Calculated properties

We ran r2SCAN+rVV10 on a shorted capacitor of wurtzite Al0.67Sc0.33N (0001) between Mo(110) electrodes (8 cation planes thick, ordered alloy with zigzag chains of the rarer cation, bcc Mo strained to fit the film, abrupt single-domain model, polarized from bottom to top, with one N vacancy in the layer of cation plane 3 from the bottom, one per 83 Å², neutral cell, planes counted from the interface that the polarization points away from) (remark: not checked against measurements) and found that its layer-averaged cation Bader charge (cation layer 1) is 2.18 e, its layer-averaged cation Bader charge (cation layer 2) is 2.22 e, its layer-averaged cation Bader charge (cation layer 3) is 2.07 e, its layer-averaged cation Bader charge (cation layer 4) is 2.22 e, its layer-averaged cation Bader charge (cation layer 5) is 2.22 e and its layer-averaged cation Bader charge (cation layer 6) is 2.22 e.

When tetragonal (P4mm) BaTiO3(001) sandwiched between short-circuited Pt(001) electrodes (film of 17 cation planes ending in BaO, fcc Pt taking the film's in-plane lattice, abrupt single-domain model, one complete Pb layer replacing the outermost cations at the top interface, top interface at the head of P, planes counted from the tail-end interface) is calculated with r2SCAN+rVV10 (remark: not checked against measurements), the layer-averaged cation Bader charge (cation layer 1) is 1.50 e, the layer-averaged cation Bader charge (cation layer 2) is 2.27 e, the layer-averaged cation Bader charge (cation layer 3) is 1.56 e, the layer-averaged cation Bader charge (cation layer 4) is 2.29 e, the layer-averaged cation Bader charge (cation layer 5) is 1.56 e and the layer-averaged cation Bader charge (cation layer 6) is 2.29 e.

We ran r2SCAN+rVV10 on a ferroelectric Pca2_1 Hf0.5Zr0.5O2(001) film sandwiched between O-terminated RuO2(100) electrodes under short-circuit conditions (8 cation planes thick, ordered alloy, rutile RuO2 strained to fit the film, abrupt single-domain model, polarization counted from cubic fluorite, with 1/2 O removed for each outermost cation at its top interface, polarized away from the top interface, planes counted from the interface that the polarization points away from) (remark: not checked against measurements) and found that its layer-averaged cation Bader charge (cation layer 1) is 2.61 e, its layer-averaged cation Bader charge (cation layer 2) is 2.66 e, its layer-averaged cation Bader charge (cation layer 3) is 2.67 e, its layer-averaged cation Bader charge (cation layer 4) is 2.67 e, its layer-averaged cation Bader charge (cation layer 5) is 2.67 e and its layer-averaged cation Bader charge (cation layer 6) is 2.67 e.

We ran r2SCAN+rVV10 on a short-circuited capacitor of orthorhombic Pca2_1 Hf0.5Zr0.5O2(001) with TaC(001) electrodes (thickness 8 cation planes, ordered alloy, rock-salt TaC strained to the film's in-plane lattice, abrupt single-domain, P relative to the cubic fluorite reference, cation planes counted from the interface P points away from) (remark: not checked against measurements; the electrode is strained by up to 5.3%) and found that its layer-averaged cation Bader charge (cation layer 1) is 2.58 e, its layer-averaged cation Bader charge (cation layer 2) is 2.67 e, its layer-averaged cation Bader charge (cation layer 3) is 2.68 e, its layer-averaged cation Bader charge (cation layer 4) is 2.67 e, its layer-averaged cation Bader charge (cation layer 5) is 2.67 e and its layer-averaged cation Bader charge (cation layer 6) is 2.67 e.

When a ferroelectric Pca2_1 Hf0.5Zr0.5O2(001) film sandwiched between Ta-terminated TaN(111) electrodes under short-circuit conditions (8 cation planes thick, ordered alloy, rock-salt TaN strained to fit the film, abrupt single-domain model, polarization counted from cubic fluorite, with 1/2 H added for each outermost cation at its top interface, polarized toward the top interface, planes counted from the interface that the polarization points away from) is calculated with r2SCAN+rVV10 (remark: not checked against measurements; an electrode reconstructed), the layer-averaged cation Bader charge (cation layer 1) is 2.28 e, the layer-averaged cation Bader charge (cation layer 2) is 2.66 e, the layer-averaged cation Bader charge (cation layer 3) is 2.67 e, the layer-averaged cation Bader charge (cation layer 4) is 2.67 e, the layer-averaged cation Bader charge (cation layer 5) is 2.67 e and the layer-averaged cation Bader charge (cation layer 6) is 2.67 e.

When a short-circuited capacitor of tetragonal P4mm PbTiO3 (001) between a SrO-terminated SrRuO3(001) bottom electrode and a SrO-terminated SrVO3(001) top electrode (17 cation planes thick, ending in TiO2, cubic perovskite SrRuO3 and cubic perovskite SrVO3 strained to fit the film, abrupt single-domain model, polarized away from the top interface, planes counted from the interface that the polarization points away from) is calculated with r2SCAN+rVV10 (remark: not checked against measurements), the layer-averaged cation Bader charge (cation layer 1) is 2.30 e, the layer-averaged cation Bader charge (cation layer 2) is 1.43 e, the layer-averaged cation Bader charge (cation layer 3) is 2.31 e, the layer-averaged cation Bader charge (cation layer 4) is 1.44 e, the layer-averaged cation Bader charge (cation layer 5) is 2.31 e and the layer-averaged cation Bader charge (cation layer 6) is 1.44 e.

We ran r2SCAN+rVV10 on a shorted capacitor of tetragonal (P4mm) BaTiO3 (001) between Cr(001) electrodes (16 cation planes thick, ending in TiO2 below and BaO above, bcc Cr strained to fit the film, abrupt single-domain model, polarized away from the top interface, planes counted from the interface that the polarization points away from) (remark: not checked against measurements) and found that its layer-averaged cation Bader charge (cation layer 1) is 1.45 e, its layer-averaged cation Bader charge (cation layer 2) is 2.19 e, its layer-averaged cation Bader charge (cation layer 3) is 1.56 e, its layer-averaged cation Bader charge (cation layer 4) is 2.24 e, its layer-averaged cation Bader charge (cation layer 5) is 1.56 e and its layer-averaged cation Bader charge (cation layer 6) is 2.27 e.

We ran r2SCAN+rVV10 on a shorted MIM capacitor with a wurtzite Zn0.67Mg0.33O(0001) dielectric and Cu(111) electrodes (single-domain ordered alloy film of 8 cation planes, less abundant cation in zigzag chains, atomically sharp contacts to fcc copper strained to the film, first plane at the interface P points away from) (remark: not checked against measurements) and found that its layer-averaged cation Bader charge (cation layer 1) is 1.40 e, its layer-averaged cation Bader charge (cation layer 2) is 1.41 e, its layer-averaged cation Bader charge (cation layer 3) is 1.41 e, its layer-averaged cation Bader charge (cation layer 4) is 1.41 e, its layer-averaged cation Bader charge (cation layer 5) is 1.41 e and its layer-averaged cation Bader charge (cation layer 6) is 1.41 e.